Simulation summary

Task: estimate the r²SCAN result for an O atom (bonded to 4 In at 2.16 to 2.21 Å) in amorphous InGaZnO4 of low density (5.53 g/cm³) (defect-free, quenched sample 4) (remark: such values missed their lab check; a learned potential made the glass).
Answer: ¹⁷O quadrupole coupling C_Q (eQV_zz/h) 2.46 MHz and quadrupolar asymmetry 0.05

Task: estimate the RPBE//rev-vdW-DF2 result for the reaction Ir(C2H4)2(acac)(g) + 47/2 H2O2(g) → Ir(s) + 9 CO2(g) + 31 H2O(g) (acac: acetylacetonate) (remark: this method missed its lab check, putting depositions too far uphill).
Answer: electronic energy change of the reaction, ΔE -75.56 eV, ΔrG at 200 °C, pi = 1 bar for every gas -86.08 eV, ΔrG at 300 °C, pi = 1 bar for every gas -88.16 eV and ΔrG at 400 °C, pi = 1 bar for every gas -90.18 eV

Task: estimate the transition-state theory on rev-vdW-DF2//r2SCAN+rVV10 result for HfCl4 adsorbed on bare Mo(110) (1.12 nm² cell) (remark: this method missed its lab check on desorption).
Answer: Arrhenius parameter Ea of molecular desorption at 250 °C 2.77 eV, lg(k_des/s⁻¹), molecular desorption, T = 150 °C -15.9, lg(k_des/s⁻¹), molecular desorption, T = 250 °C -9.6, lg(k_des/s⁻¹), molecular desorption, T = 350 °C -5.3 and lg(k_des/s⁻¹), molecular desorption, T = 450 °C -2.3

Q: What does ωB97X-D3(BJ) give for gaseous GeCl3(NCO)⁻ (doublet, anion of: trichloro(isocyanato)germane)?
A: The smallest germanium–chlorine internuclear separation (central atom to ligand) is 2.207 angstrom, the longest Ge–Cl distance from the central atom to a ligand is 2.349 angstrom, the d(Ge–N) is 1.878 angstrom, the smallest ∠(Cl–Ge–Cl) is 102 degrees, the largest Cl–Ge–Cl bond angle is 151 degrees and the minimum Cl-Ge-N angle is 96 degrees.

Task: estimate the transition-state theory on r2SCAN+rVV10 result for the reaction Si-H* + RuCp2 → Si-Ru(C5H5)* + CpH (RuCp2 = bis(cyclopentadienyl)ruthenium) on 4H-SiC(0001), with one H on each top Si atom (0.98 nm² cell, gas at 10 Pa) (remark: this method missed its lab check on sticking probabilities; a higher saddle may lie on the way; on the hexagonally stacked one of this polytype's two terraces).
Answer: log10 of the site-normalized net reaction rate in s⁻¹ at 150 °C, with competing channels neglected -31.8, log10 of the site-normalized net reaction rate in s⁻¹ at 250 °C, with competing channels neglected -25.6, log10 of the site-normalized net reaction rate in s⁻¹ at 350 °C, with competing channels neglected -21.3 and log10 of the site-normalized net reaction rate in s⁻¹ at 450 °C, with competing channels neglected -18.2

Q: What does rev-vdW-DF2//r2SCAN+rVV10 give for the etch step Cl(g) → Cl (on the site's own Si), with the surface's Ge-Si (the named bond) parted (the first reaction of Cl• near the Si-Ge back bond of (*Ge)(*Si)SiCl2; once the site has reacted with 1 Cl2; Ge in place of one of the site's Si neighbours) on Si(100)-(2×1) surface with every surface dimer terminated by one Cl per atom (1.18 nm² surface cell) (remark: r2SCAN+rVV10 missed its lab check on barriers; another bond may react more easily; includes the strain of a crowded layer; semilocal DFT tends to lower or remove radicals' barriers; the path was followed in a higher electronic state; the saddle may be that of another motion)?
A: The ΔE‡ relative to the adsorbed state is 0.04 eV and the reverse barrier is 1.97 eV.

Task: estimate the HSE06//r2SCAN+rVV10 result for the removal of one surface atom as GeCl(g) on Si0.5Ge0.5(100)-(2×1) with one H per dimer atom, after substituting Cl for 6.5 H per nm² (1.23 nm² surface cell) (remark: not checked against measurements; an upper bound; one random arrangement of the alloy).
Answer: ΔE_rem (minimum over sites found, any ligands supplied by the surface) 4.81 eV

Q: What does CCSD(T)-corrected RPA+rSE//r2SCAN+rVV10 give for acetylacetone (enol) adsorbed on amorphous SiO2 with 4.1 Si-CH3 per nm² (coverage 0.69 per nm², intact) (remark: not checked against measurements; the cluster correction is less sure than usual; one small patch, and a learned potential made the glass; at best metastable, as a reacted form is lower in r2SCAN+rVV10)?
A: The E_ads (negative for stable adsorption) is -0.61 eV.

Task: estimate the harmonic transition-state theory on r2SCAN+rVV10//rev-vdW-DF2 result for AlClI(ads) → AlCl(ads) + I(ads) on RhAl(110) with mixed Al/Rh termination (remark: the same calculation in rev-vdW-DF2 missed its lab check on barriers; DFT didn't follow the whole path).
Answer: log10 of the reverse reaction rate per site in s⁻¹ at unit coverages and 300 °C 5.9

Q: What does HSE06 on r2SCAN geometries give for a single Ba impurity atom in fluorosilicate glass (FSG) (SiOF) with 7% F (charge state q = +2, arithmetic mean over cells) (remark: not checked against measurements; the glass is a bond-switching model)?
A: The activation barrier for moving 10 Å from the ground-state site is 1.29 eV.

Q: What does PW6B95-D3(BJ)//ωB97X-D3(BJ) give for the product complex of the gas-phase protolysis CoCp(CO)2 + CH3OH → Co(CH3O)(CO)2 + CpH (in the singlet electronic state) (remark: not checked against measurements)?
A: The enthalpy relative to the separated reactants at 298 K is 119.2 kJ/mol.

Task: estimate the HSE06 on r2SCAN geometries result for an O atom (neighbours Ga at 1.83 Å (which has 4 O), Ga at 1.98 Å (4 O), In at 2.08 Å (6 O); 3.77 Å from the defect) at interstitial H (charge -1; as H on metal; nearest metals Ga at 1.8 Å, In at 1.9 Å, In at 2.7 Å, Ga at 2.9 Å and Ga at 3.4 Å) in amorphous In-Ga oxide (In:Ga = 1:2) (remark: such values missed their lab check; a learned potential made the glass; usually not the lowest form at this charge).
Answer: ¹⁷O quadrupole coupling C_Q (eQV_zz/h) 5.66 MHz and quadrupolar asymmetry 0.72